DFT results

Q: What does PBEsol on rescaled r2SCAN geometries give for a freestanding NW (wire axis ∥ [0001], D = 0.97 nm) of Pd2Al3 (P-3m1) (24-atom Al14Pd10 repeat unit, axial transport at 300 K) (remark: not checked against measurements)?
A: The ballistic conductance G_b is 6.35 G₀, the Sharvin conductance per unit cross section G_Sh/A is 0.668 ×10¹⁵ S/m², the ballistic conductance per unit area normalised by its bulk value is 1.45 and the conductivity normalised by its bulk value at the same constant τ is 0.946.

Q: What does DFT-HSE06 give for a pair made of a substitutional chlorine impurity at the oxygen site and interstitial oxygen in α-Al2O3 (R-3c) (charge 0, spin 1/2, about C1 symmetry, nucleus: Al with 4 O at 1.77 to 1.85 Å and 1 Cl at 2.28 Å, 2.93 Å from the atom with the most spin) (remark: this charge is never the stable one; the isotropic part lacks core polarization)?
A: The smallest-magnitude principal value of the ²⁷Al hyperfine tensor is -13.5 MHz, the intermediate-magnitude principal component of A(²⁷Al) is -15.9 MHz and the largest-magnitude principal value of the ²⁷Al hyperfine tensor is -16.5 MHz.

Q: What does DFT-r2SCAN give for zinc substituting for aluminum near the interface of amorphous Al2O3 on amorphous InGaZnO4 (4-coordinated site (all O) in amorphous Al2O3, 0.4 Å away from interface 2) (remark: one site in one model; a metastable level in HSE06; the glass itself may hold the carrier; not converged with the cell's size; the same calculation in HSE06 missed its lab check)?
A: The ε(0/-1) − E_VBM, a-InGaZnO4 is 0.47 eV.

Task: estimate the HSE06-D3(BJ)//r2SCAN+rVV10 with a ωB97M-V cluster correction result for the etch step (*Si)3Si• + ClF3(g) → (*Si)3SiF + ClF2(g) (the dangling bond taking F from ClF3) on hydrogen-terminated silicon (111) with one Si-H bond per top-layer atom (supercell cross-section 1.15 nm²) (remark: not checked against measurements; a structure isn't fully relaxed; other bonds change too).
Answer: reaction energy from separated reactants to separated products -3.77 eV

Task: estimate the BEEF-vdW on rev-vdW-DF2 geometries result for an ordered monolayer of the thiol C11H22S (R-SH → RS* + H*, R = undec-10-enyl, H* on a surface anion) on uncoated rutile-phase TiO2(110) (remark: not checked against measurements; sensitive to the slab's thickness; a small difference, which magnifies errors; at one density or more, protons moved, so the layer isn't quite the equation's product).
Answer: differential reaction energy per molecule from 2.61 to 3.49 molecules/nm² (negative = favorable) -1.0 eV

Task: estimate the HSE06 on r2SCAN geometries result for an H on metal at an O vacancy holding one H (charge -1; with two electrons trapped on metals) in non-crystalline Ga-Zn oxide of metal composition Ga:Zn = 5:1 (remark: such values missed their lab check, which had only other elements; a learned potential made the glass; some sites include a lasting rearrangement of the glass).
Answer: mean magnitude of the nuclear quadrupole coupling constant C_Q of ²H over the 8 sites bonded to 1 Ga and 1 Zn 0.067 MHz

Task: estimate the transition-state theory with Eckart tunneling on ωB97M-V//ωB97X-D3(BJ) result for the gas-phase reaction Si(CH3)3(NHSi(CH3)3) + SiCl(OSiH3)3 → SiCl(CH3)3 + Si(CH3)3(NHSi(OSiH3)3) (second reactant: a molecular model of a chloride; surface modeled: silica) (remark: not checked against measurements; part of the path wasn't followed, so the barrier may be higher).
Answer: base-10 logarithm of the limiting high-pressure rate constant k_∞ in cm³ molecule⁻¹ s⁻¹ at 100 °C -29.6, base-10 logarithm of the limiting high-pressure rate constant k_∞ in cm³ molecule⁻¹ s⁻¹ at 200 °C -27.3, base-10 logarithm of the limiting high-pressure rate constant k_∞ in cm³ molecule⁻¹ s⁻¹ at 300 °C -25.7 and base-10 logarithm of the limiting high-pressure rate constant k_∞ in cm³ molecule⁻¹ s⁻¹ at 400 °C -24.6

Q: What does ωB97M-V//ωB97X-D3(BJ) give for the gas-phase protolysis Rh(EtCp)(chd) + CH3OH → Rh(CH3O)(chd) + EtCpH (EtCpH: 1-ethylcyclopentadiene, chd: 1,3-cyclohexadiene)?
A: The Eckart κ(T) for the highest transition state at T = 100 °C is 1, the Eckart κ(T) for the highest transition state at T = 200 °C is 1, the Eckart κ(T) for the highest transition state at T = 300 °C is 1 and the Eckart κ(T) for the highest transition state at T = 400 °C is 1.